According to BEEF-vdW, hydrogen in an interstitial position in Ca5LaCu16Al7 (space group #107) (remark: in a cell of 29 atoms) has an E_bind (single H interstitial) of 1.03 eV and an excess volume of the cell with one added H atom over the pristine cell of -4.9 Å³.
At the r2SCAN meta-GGA level, Ti8O15 (space group #12) shows a shear modulus G of 72 GPa and a Young's modulus E of 191 GPa.
At the RPA, on RPBE's structures level, the (001) surface of ZrVGe (space group I4/mmm) (sites: 2) shows a CO adsorption energy E_ads calculated within the random-phase approximation (RPA) of -1.18 eV.
According to HSE06 hybrid DFT, Sn3Te4 (space group #166) has a theoretical bandgap energy of 0.00 eV.
According to r2SCAN meta-GGA, Li2As7Te12 (space group Cm) has a bulk modulus K of 20 GPa.
At the HSE06+TS (on r2SCAN+rVV10's structures) level, RbTe3 (space group #63) (scheme: MBD-FI, parts: layers) (remark: unreliable with an alkali metal) shows an interlayer binding energy at the HSE06+TS level of 23.2 meV/Å^2.
At the r2SCAN meta-GGA level, Pb4Al2O7 (space group P-3) shows a splitting between the spin-up and spin-down conduction band minima of 0.00 eV, a vertical energy gap from the conduction band edge to the next band up of 1.82 eV, a minimum splitting between the top two valence bands near the VBM of 0.76 eV, a lowest hole effective mass in any crystal direction of 0.50 m₀, an effective hole mass m_h* along the direction of largest mass of 0.66 m₀ and an energy separation between the VBM and the opposite-spin valence band edge of 0.00 eV.
At the r2SCAN meta-GGA level, ScHfW3C5 (space group Pmn21) shows a ΔH_f of -0.47 eV atom⁻¹.
At the r2SCANh level, Mg11PdW12O48 (space group #3) (remark: the magnetic order is undecided) shows a magnetic moment of 0.03 μB/atom.
At the r2SCAN+U level, NaTi2Cl6 (space group #12) shows a ΔH_f of -1.94 eV atom⁻¹.
At the r2SCAN meta-GGA level, Tm8Ni3Pt21 (space group Fm-3m) (remark: 4f moments left out; the magnetic order is undecided) shows a magnetic moment of 0.07 μB/atom.
According to r2SCAN meta-GGA, ZnAl2Te4 (space group #31) has a mass per unit volume of 4.79 g cm⁻³, a ΔE vs. competing phases of 9 meV/atom and a cohesive energy (E_coh) of 3.10 eV atom⁻¹. Experimentally, ZnAl2Te4 (phase not stated) has a density of 4.95 g/cm³.
According to r2SCAN meta-GGA, PbCu16Hg8Si7Te32 (100) (space group #111) has a surface formation energy of 0.41 J m-2.
At the r2SCAN meta-GGA level, Sm3ReO8 (10-2) (space group #14) shows a surface formation energy of 0.88 J m-2.
According to r2SCAN+rVV10, ordered AlSb0.5As0.5 (010) (space group #31) has an ionization potential (IP) of 5.04 eV.
According to r2SCAN meta-GGA, Zn2Sn3Ta2O13 (space group #2) has a ΔH_f of -2.21 eV atom⁻¹.
According to r2SCAN meta-GGA, Ca5Lu2O8 (space group #71) has a mass per unit volume of 5.24 g cm⁻³, a ΔE vs. competing phases of 76 meV/atom and a cohesive energy (E_coh) of 6.14 eV atom⁻¹.
At the r2SCAN meta-GGA level, Cu24Al7Sb (space group #221) shows a mass per unit volume of 7.72 g cm⁻³, a ΔE vs. competing phases of 35 meV/atom, a cohesive energy (E_coh) of 3.93 eV atom⁻¹ and a total DOS at the Fermi energy of 0.25 per eV per atom.
According to r2SCAN meta-GGA, Ti3TaC3Sb2 (space group P21/m) has a mass per unit volume of 7.34 g cm⁻³, a ΔE vs. competing phases of 10 meV/atom, a cohesive energy (E_coh) of 6.31 eV atom⁻¹ and a total DOS at the Fermi energy of 0.39 per eV per atom.
At the r2SCAN+rVV10 level, BeF2 (space group #2) shows a theoretical bandgap energy of 9.06 eV.
At the r2SCAN meta-GGA level, Heusler LiNi2Ge (non-spin-polarized) shows a ΔH_f of -0.33 eV atom⁻¹.
At the r2SCAN meta-GGA level, copper in an interstitial position in NbVO5 (space group #62) (remark: may include the filling of a band) shows an E_bind (single Cu interstitial) of -1.09 eV.
According to HSE06 hybrid DFT, Mg3HgB6O13 (space group #35) has a theoretical bandgap energy of 4.12 eV.
At the r2SCAN meta-GGA level, ordered Cu2Te2.5Se0.5 (021) (space group #59) shows a surface formation energy of 0.28 J m-2.
At the r2SCAN meta-GGA level, MgSnO3 (space group #14) shows a theoretical minimum direct band gap of 3.31 eV.
At the r2SCAN+rVV10 level, 2H-CrS2 (space group P63/mmc) shows a highest magnetic moment on any atom of 1.53 μB, a μ_0M of 0.00 T and an energetic preference for ferromagnetism over the lowest-lying alternative ordering of -94 meV per magnetic atom.
At the r2SCAN meta-GGA level, interstitial He in Ta4Ga2C (space group Pbam) shows an E_bind (single He interstitial) of -2.83 eV, an excess volume of the cell with one added He atom over the pristine cell of 3.9 Å³ and a He-induced change in net cell magnetic moment (one atom added) of 0.00 μB.
At the r2SCAN meta-GGA level, ZnBe4S5 (space group #82) shows an electron density-of-states effective mass of 0.76 m₀, a hole DOS mass of 2.32 m₀, a closest approach in energy of the next band to the lowest conduction band in the vicinity of the CBM of 1.06 eV, an effective electron mass m_n* in the direction of lowest mass of 0.35 m₀, a maximum directional electron effective mass of 0.44 m₀ and a splitting between the spin-up and spin-down conduction band minima of 0.00 eV.
According to vdW-DF-cx, 3R-WS2 (space group #160) has an interlayer slip barrier per unit area of 1.89 meV/Å^2 and a barrier height for layer gliding (at the higher-barrier gap where there are two) of 1.89 meV/Å^2.
According to r2SCAN meta-GGA, TaNiPt2 (111) (space group #139) (non-spin-polarized) has a vacuum work function of 4.69 eV.
At the r2SCAN meta-GGA level, RaBe2As2 (space group #62) shows a theoretical bandgap energy of 0.56 eV.
According to r2SCAN meta-GGA, NiCu2Be2 (001) (space group #123) has an E_ads(H) from r2SCAN of -0.29 eV, a DFT-r2SCAN CH3 adsorption energy of 0.72 eV and a difference in adsorption energy (H minus CH3) at the r2SCAN level of -1.01 eV.